{"compound": "LuFe4Ge2", "space_group": "Pnnm", "system": "no spin", "method": "r2SCAN", "ρ [g/cm3]": 9.68, "E_coh [eV per atom]": 4.31, "Fermi-level density of states [per eV per atom]": 1.58}
{"compound": "Cs5AuSn4", "space_group": "I-4", "method": "r2SCAN", "ρ [g/cm3]": 4.49, "formation energy with respect to competing phases [meV per atom]": 38, "E_coh [eV per atom]": 2.36}
{"compound": "Pt3 Zr1", "space_group": "P6₃/mmc", "method": "PBE", "ρ [g/cm3]": 16.93, "formation energy with respect to competing phases [meV per atom]": 20, "E_coh [eV per atom]": 6.73, "Fermi-level density of states [per eV per atom]": 0.19}
{"compound": "Cu2 Na2 O11 Si4", "space_group": "P-1", "method": "r2SCAN", "ρ [g/cm3]": 2.92, "formation energy with respect to competing phases [meV per atom]": 21, "E_coh [eV per atom]": 5.54}
{"compound": "Mo2 Se6 W1", "space_group": "P-62m", "method": "r²SCAN+D4", "ρ [g/cm3]": 6.91, "formation energy with respect to competing phases [meV per atom]": 23}
{"compound": "Al3 Nb1", "space_group": "Pm-3m", "measured": "Al3 Nb1 (I4/mmm): density = 4.5 g/cm³", "method": "r2SCAN", "ρ [g/cm3]": 4.60, "formation energy with respect to competing phases [meV per atom]": 166, "E_coh [eV per atom]": 4.62, "Fermi-level density of states [per eV per atom]": 0.50}
{"compound": "Al1 B4 Mo1", "space_group": "Immm", "method": "r2SCAN", "ρ [g/cm3]": 5.38, "E_coh [eV per atom]": 5.88, "Fermi-level density of states [per eV per atom]": 0.273}
{"compound": "B2 O3", "space_group": "C2", "measured": "B2 O3 (amorphous): density = 1.844 g/cm³ (298 K, glass, 18-25 C); B2 O3 (phase not stated): cohesive energy = 6.18 eV per atom", "method": "r²SCAN+rVV10", "ρ [g/cm3]": 2.48, "formation energy with respect to competing phases [meV per atom]": 30, "E_coh [eV per atom]": 6.78}